Simulation summary

At the r²SCAN with semicore states level, an In atom (bonded to 6 O at 2.06 to 2.62 Å) in a-In–Ga–Zn–O with cation ratio In:Ga:Zn = 1:4:1 (non-defective cell, melt-quench realization 2) (remark: such values missed their lab check, which had only other elements; a learned potential made the glass) shows a nuclear quadrupole interaction constant C_Q(¹¹⁵In) of -164 MHz.
At the r2SCAN level, an In atom (bonded to 6 O; to 5 O without the defect; 2.91 Å from the defect) at interstitial H (charge +1; as a hydroxyl; nearest metals In at 2.5 Å, In at 2.6 Å, In at 2.9 Å, In at 3.2 Å and Zn at 3.2 Å) in amorphous indium zinc oxide with an atomic In:Zn ratio of 1:1 (remark: such values missed their lab check, which had only other elements; a learned potential made the glass; includes a lasting rearrangement of the glass) shows a nuclear quadrupole interaction constant C_Q(¹¹⁵In) of -239 MHz and an asymmetry parameter η of the electric field gradient tensor of 0.48.
According to r2SCAN, an In atom (bonded to 5 O; 2.37 Å from the defect) at an O vacancy holding one H (charge +1; as H on metal; the missing O was bonded to 3 In; nearest metals In at 1.6 Å, In at 2.2 Å, In at 2.4 Å, In at 3.1 Å and In at 3.8 Å) in am-In2O3 (remark: such values missed their lab check, which had only other elements; a learned potential made the glass; includes a lasting rearrangement of the glass) has a nuclear quadrupole interaction constant C_Q(¹¹⁵In) of 144 MHz and an asymmetry parameter η of the electric field gradient tensor of 0.84.
At the r2SCAN level, an In atom (bonded to 6 O; 3.66 Å from the defect) at an O vacancy (charge +2; the missing O was bonded to 2 In, 1 Ga and 1 Zn; nearest metals Zn at 1.9 Å, In at 2.3 Å, In at 2.5 Å, Ga at 2.5 Å and Ga at 3.6 Å) in amorphous In-Ga-Zn oxide (In:Ga:Zn = 10:1:1) (remark: such values missed their lab check, which had only other elements; a learned potential made the glass) shows a nuclear quadrupole interaction constant C_Q(¹¹⁵In) of -185 MHz and an asymmetry parameter η of the electric field gradient tensor of 0.19.
According to HSE06 on r²SCAN geometries, an In atom (bonded to 6 O at 2.11 to 2.32 Å) in a-In–Ga–Zn–O with cation ratio In:Ga:Zn = 4:1:1 (non-defective cell, melt-quench realization 4) (remark: such values missed their lab check, which had only other elements; a learned potential made the glass) has a nuclear quadrupole interaction constant C_Q(¹¹⁵In) of -230 MHz.
At the HSE06 on r²SCAN geometries level, an In atom (with a share of the trapped electrons; neighbours O at 2.20, 2.21, 2.33, 2.37 and 2.39 Å; nearest metal In at 3.18 Å; 2.86 Å from the defect) at interstitial H (charge -1; as a hydroxyl; nearest metals Zn at 2.5 Å, In at 2.7 Å, In at 2.7 Å, In at 2.9 Å and Ga at 3.1 Å) in amorphous In-Ga-Zn oxide (In:Ga:Zn = 4:2:3) (remark: such values missed their lab check, which had only other elements; a learned potential made the glass; it may ionize in a larger cell; metals trap two of the electrons, and in HSE06 such forms are almost never as stable as charge +1; the sign means little, as η is near 1) shows a nuclear quadrupole interaction constant C_Q(¹¹⁵In) of 82 MHz and an asymmetry parameter η of the electric field gradient tensor of 0.88.
According to HSE06 on r²SCAN geometries, an In atom (bonded to 5 O; to 6 O without the defect; 2.30 Å from the defect) at an O vacancy (charge 0; the missing O was bonded to 3 In; nearest metals In at 1.8 Å, In at 2.3 Å, In at 2.3 Å, Ga at 3.6 Å and Zn at 3.6 Å) in a-InGaZnO4 at a low density of 5.53 g/cm³ (remark: such values missed their lab check, which had only other elements; a learned potential made the glass) has a nuclear quadrupole interaction constant C_Q(¹¹⁵In) of -255 MHz.
According to r2SCAN, an In atom (bonded to 5 O; 2.83 Å from the defect) at interstitial H (charge -1; as H on metal; nearest metals Zn at 1.7 Å, In at 2.0 Å, Zn at 2.7 Å, In at 2.8 Å and In at 3.2 Å) in amorphous indium zinc oxide with an atomic In:Zn ratio of 2:1 (remark: such values missed their lab check, which had only other elements; a learned potential made the glass; usually not the lowest form at this charge; the sign means little, as η is near 1) has a nuclear quadrupole interaction constant C_Q(¹¹⁵In) of 150 MHz and an asymmetry parameter η of the electric field gradient tensor of 0.90.